Calculated properties

| Formula | Space group | Case | Functional | Remark | Result |
|---|---|---|---|---|---|
| orthorhombic CuAlSe2 (copper aluminum diselenide) | #38 | - | rev-vdW-DF2 | - | maximum first-shell bond length around aluminum 2.616 Å |
| monoclinic ordered Ga0.5Al0.5Sb | #8 | (001) plane strained biaxially by +1% | PBE | - | maximum first-shell bond length around aluminum 2.881 Å; out-of-plane strain ε⊥ for the (001) orientation -0.933 % |
| orthorhombic ordered Al0.5In1.5SbBi | #42 | - | PBE | - | maximum first-shell bond length around aluminum 2.951 Å |
| monoclinic ordered Sc0.5Al0.5N | #8 | (010) plane strained biaxially by -1.5% | r2SCAN | - | maximum first-shell bond length around aluminum 1.957 Å |
| monoclinic Al3Zn2 | #12 | (100) plane strained biaxially by +2% | PBEsol | - | maximum first-shell bond length around aluminum 2.888 Å; out-of-plane strain ε⊥ for the (100) orientation -2.314 % |
| orthorhombic LaAlO3 (LAO) | #74 | at a pressure of 1.5 GPa | PBEsol | - | maximum first-shell bond length around aluminum 1.894 Å; volumetric change -0.746 % |
| monoclinic Al2Mg3N4 | #15 | (100) plane strained biaxially by +2% | PBE | - | maximum first-shell bond length around aluminum 1.952 Å; out-of-plane strain ε⊥ for the (100) orientation -2.201 % |
| monoclinic ordered In0.5Sc0.25Al0.25N | #6 | (100) plane strained biaxially by +2% | PBEsol | - | maximum first-shell bond length around aluminum 2.024 Å; out-of-plane strain ε⊥ for the (100) orientation -1.344 % |
| monoclinic Al2InN3 | #8 | (100) plane strained biaxially by -0.8% | PBE | - | maximum first-shell bond length around aluminum 1.979 Å; out-of-plane strain ε⊥ for the (100) orientation 0.618 % |
| orthorhombic AlCu | #59 | (010) plane strained biaxially by +1.2% | PBE | - | maximum first-shell bond length around aluminum 2.911 Å; out-of-plane strain ε⊥ for the (010) orientation -1.256 % |
| Al4P2AsSb | Pmm2 | - | PBE | - | maximum first-shell bond length around aluminum 2.639 Å |
| orthorhombic ordered In0.4Ga0.4Al0.2Sb | #44 | (001) plane strained biaxially by +3% | PBE | - | maximum first-shell bond length around aluminum 2.742 Å; out-of-plane strain ε⊥ for the (001) orientation -2.949 % |
| orthorhombic Al5NbTi2 | #25 | (100) plane strained biaxially by -1% | PBE | - | maximum first-shell bond length around aluminum 2.959 Å; out-of-plane strain ε⊥ for the (100) orientation 0.885 % |
| orthorhombic ordered CuIn0.5Al0.5O2 | #44 | (100) plane strained biaxially by +1% | PBE | - | maximum first-shell bond length around aluminum 2.006 Å; out-of-plane strain ε⊥ for the (100) orientation -0.786 % |
| monoclinic AlGa2N3 | #9 | (001) plane strained biaxially by -2% | PBE | - | maximum first-shell bond length around aluminum 1.903 Å; out-of-plane strain ε⊥ for the (001) orientation 0.800 % |
| 2H AlCu3 martensite | - | (001) plane strained biaxially by -1% | r2SCAN | - | maximum first-shell bond length around aluminum 2.597 Å; out-of-plane strain ε⊥ for the (001) orientation 0.882 % |
| monoclinic AlLu4NbO10 | #9 | (001) plane strained biaxially by +4.5% | PBE | - | maximum first-shell bond length around aluminum 1.832 Å; out-of-plane strain ε⊥ for the (001) orientation -2.099 % |
| orthorhombic ordered Ga0.25Al0.75P0.25Sb0.25As0.5 | #38 | (001) plane strained biaxially by +3.6% | PBE | - | maximum first-shell bond length around aluminum 2.660 Å; out-of-plane strain ε⊥ for the (001) orientation -3.460 % |
| monoclinic ordered Ga0.75Al0.25N | #6 | at a pressure of 5 GPa | PBEsol | - | maximum first-shell bond length around aluminum 1.888 Å; volumetric change -2.428 % |
| monoclinic ordered Zn3Ga0.5Al1.5O6 | #8 | -2% [001] uniaxial strain | PBE | - | maximum first-shell bond length around aluminum 2.063 Å; ⟨ε⊥⟩ 0.741 % |
| monoclinic Al5As7GaIn | #8 | -1% [010] uniaxial strain | PBE | - | maximum first-shell bond length around aluminum 2.501 Å; ⟨ε⊥⟩ 0.242 % |
| orthorhombic AlB3N4 | #25 | at a pressure of 2 GPa | PBE+D3(BJ) | - | maximum first-shell bond length around aluminum 1.696 Å; volumetric change -5.068 % |
| monoclinic ordered Ga0.5Al0.5P0.75As0.25 | #6 | (100) plane strained biaxially by +1.2% | PBEsol | - | maximum first-shell bond length around aluminum 2.436 Å; out-of-plane strain ε⊥ for the (100) orientation -0.599 % |
| monoclinic ordered Sc0.25Ga0.5Al0.25N | #6 | +2% [010] uniaxial strain | PBE | - | maximum first-shell bond length around aluminum 1.966 Å; ⟨ε⊥⟩ -0.540 % |
| In2Al5 | C2/m | -1% biaxial strain in the (100) plane | LDA | - | maximum first-shell bond length around aluminum 3.169 Å; out-of-plane strain ε⊥ for the (100) orientation 1.108 % |
| monoclinic AlAsIn2P2 | #8 | +2% [010] uniaxial strain | PBEsol | - | maximum first-shell bond length around aluminum 2.453 Å; ⟨ε⊥⟩ -0.563 % |
| orthorhombic Al4NbSb4Sc2V | #21 | (010) plane strained biaxially by -1.6% | PBEsol | - | maximum first-shell bond length around aluminum 3.544 Å; out-of-plane strain ε⊥ for the (010) orientation 0.648 % |
| orthorhombic AlGaInSb3 | #44 | (100) plane strained biaxially by +2% | PBEsol | - | maximum first-shell bond length around aluminum 2.713 Å; out-of-plane strain ε⊥ for the (100) orientation -1.174 % |
| monoclinic AlLi2NiO4 | #12 | (001) plane strained biaxially by -1.5% | PBEsol | - | maximum first-shell bond length around aluminum 1.908 Å; out-of-plane strain ε⊥ for the (001) orientation 0.986 % |
| orthorhombic Al3InN6Sc2 | #38 | (001) plane strained biaxially by +2% | PBE | doubtful | maximum first-shell bond length around aluminum 2.244 Å |
| theta-aluminum oxide | - | (001) plane strained biaxially by +1.5% | PBE | - | maximum first-shell bond length around aluminum 2.042 Å; out-of-plane strain ε⊥ for the (001) orientation -0.678 % |
| monoclinic Al5CoCu | #8 | -1.2% [010] uniaxial strain | r2SCAN | - | maximum first-shell bond length around aluminum 3.107 Å; ⟨ε⊥⟩ 0.283 % |